First-principles data

| Compound | System | Method | Remark | Result |
|---|---|---|---|---|
| hydrogenated amorphous silicon carbonitride (SiCN:H) with 39% H (modelled as Si36N22C28H54) | one Cl2 molecule, at one cell's lowest site, centred 1.72 Å from the nearest atom of the undisturbed glass, closest contact Cl to N 2.32 Å, at rest | r2SCAN+rVV10 | the glass is a bond-switching model; for the intact gas, which may also react with the glass | net Bader charge on the molecule -0.29 e; bond length r of the molecule 2.140 Å; largest shift in position of a host atom 0.82 Å; energy cost of deforming the glass 0.28 eV |
| 6-atom Ag cluster on the bare GaN(10-10) surface | unreacted with the surface | rev-vdW-DF2 | the same calculation in r2SCAN+rVV10 missed its lab check; a larger cell may hold a lower, longer shape | energy of the heaped or upright form less the flat-lying form -0.10 eV |
| the gas-phase reaction Al(hfac)Cl2 → Al(CF3C(O)CHCO)Cl2 + CF3 | hfac: hexafluoroacetylacetonate | RPBE//PBE0-D3(BJ) | not checked against measurements | molar reaction enthalpy at 298 K 332.8 kJ mol⁻¹ |
| adlayer of ZrCp on Si-terminated ZrSi2(021) (axes c < a < b) | A = 0.92 nm² | r2SCAN+rVV10//rev-vdW-DF2 | not checked against measurements | ΔEf per adsorbate at 1.1 nm^-2 vs. Zr(s), CH4(g), H2(g), mean 3.21 eV; ΔEf per adsorbate at 2.2 nm^-2 vs. Zr(s), CH4(g), H2(g), mean 3.45 eV; ΔEf per adsorbate at 3.3 nm^-2 vs. Zr(s), CH4(g), H2(g), mean 3.71 eV; ΔEf per adsorbate at 4.4 nm^-2 vs. Zr(s), CH4(g), H2(g), mean 4.08 eV |
| reaction MoO2(acac)2* + O* → MoO2(CH3C(O)CHC(CH2)O)(acac)* + OH* on Mo(111) | acac: acetylacetonate | rev-vdW-DF2 | this method missed its lab check | Ea relative to separately adsorbed reactants 0.72 eV |
| amorphous SiO2 with 4.1 OH/nm² | bis(diethylamino)silane adsorbed on a full inhibitor layer of (dimethylamino)trimethylsilane (bound by SiMe3(NMe2) + H* → SiC3H9* + C2H7N; 2.8 per nm²), less one molecule per cell,, 1.45 nm² slab cell, gas phase at 10 Pa | transition-state theory on ωB97M-V//r2SCAN+rVV10 | not checked against measurements; one patch of a glass that a learned potential made; the slab has a lower form; with estimated vibrations | log10 of the fractional coverage of physisorbed or chemisorbed intact molecules in equilibrium with the gas at 250 °C, not counting reactions -7.9 |
| benzotriazole adsorbed on Ru(0001), with a full layer of H in fcc hollows | not dissociated, surface concentration 0.99E14 cm-2 | r2SCAN+rVV10 | not checked against measurements | ΔE_ads (negative means binding) -0.79 eV |
| a-InGaZnO4 | O atom (bonded to 2 In and 2 Ga; to 2 In and 1 Ga without the defect; 2.24 Å from the defect) at an O vacancy (charge 0; the missing O was bonded to 2 Ga and 1 Zn; nearest metals Ga at 1.6 Å, Zn at 1.6 Å, Ga at 1.7 Å, Zn at 3.1 Å and In at 3.3 Å) | LAK on r2SCAN geometries | such values missed their lab check; a learned potential made the glass | electric quadrupole coupling constant C_Q of the O-17 nucleus 3.43 MHz |